Calculated properties

Compound; Space group; System; Functional; Remark; Result
baddeleyite-type HfO2; -; Mg–Li defect pair (Mg_Hf–Li_i); hybrid DFT (HSE06); "the host may rearrange around Mg_Hf–Li_i(+1); the host may rearrange around Mg_Hf(+2)"; binding energy (positive if they attract) (Fermi level at the host's own trapped hole's level) 0.03 eV
ordered Hf0.5Zr0.5O2; #7; Al–Sr defect pair (Al_Zr–Sr_Hf), an ordered alloy; PBE0; -; binding energy (positive if they attract) (Al_Zr(-1) + Sr_Hf(-2) → Al_Zr–Sr_Hf(-3)) -0.03 eV
B3 AlAs; -; Be–vacancy defect pair (Be_Al–V_As); DFT (r2SCAN); -; "binding energy (positive if they attract) (Be_Al(-1) + v_As(+3) → Be_Al–v_As(+2)) 1.58 eV; binding energy (positive if they attract) (Be_Al(-1) + v_As(+1) → Be_Al–v_As(0)) 0.91 eV; binding energy (positive if they attract) (Be_Al(-1) + v_As(0) → Be_Al–v_As(-1)) 0.55 eV"
monoclinic ZrO2; P21/c; Ta on Zr's site next to Y on Zr's site; PBE0; -; "binding energy (positive if they attract) (Ta_Zr(+1) + Y_Zr(0) → Ta_Zr–Y_Zr(+1)) 0.11 eV; binding energy (positive if they attract) (Ta_Zr(+1) + Y_Zr(-1) → Ta_Zr–Y_Zr(0)) 0.26 eV; binding energy (positive if they attract) (Ta_Zr(0) + Y_Zr(-1) → Ta_Zr–Y_Zr(-1)) 0.08 eV"
beta-Ga2O3; -; Cl–Cl defect pair (Cl_O–Cl_O); DFT (r2SCAN); -; binding energy (positive if they attract) (Cl_O(+1) + Cl_O(+1) → Cl_O–Cl_O(+2)) -0.33 eV
zinc-blende Si0.5Ge0.5; -; B–P defect pair (B_Si–P_Si), an ordered alloy; hybrid DFT (HSE06); "B_Si–P_Si(0) can rearrange into a lower defect; B_Si(-1) can rearrange into a lower defect; P_Si(+1) can rearrange into a lower defect"; "binding energy (positive if they attract) (Fermi level at the valence band's top) 0.31 eV; binding energy (positive if they attract) (Fermi level at mid-gap) 0.31 eV; binding energy (positive if they attract) (Fermi level at the conduction band's bottom) 0.31 eV; binding energy (positive if they attract) (between neutral defects) 1.40 eV"
ZnGaInO4; #10; N–vacancy defect pair (N_O–V_O), an ordered alloy; DFT (r2SCAN); -; "binding energy (positive if they attract) (N_O(0) + v_O(+2) → N_O–v_O(+2)) -0.02 eV; binding energy (positive if they attract) (N_O(-1) + v_O(+2) → N_O–v_O(+1)) 1.16 eV; binding energy (positive if they attract) (N_O(-1) + v_O(0) → N_O–v_O(-1)) 0.37 eV"
β-Si3N4; -; Al–Al defect pair (Al_Si–Al_Si); hybrid DFT (HSE06); -; "binding energy (positive if they attract) (Fermi level at the valence band's top) 0.20 eV; binding energy (positive if they attract) (Fermi level at mid-gap) -0.74 eV; binding energy (positive if they attract) (Fermi level at the conduction band's bottom) -0.74 eV; binding energy (positive if they attract) (between neutral defects) 0.20 eV"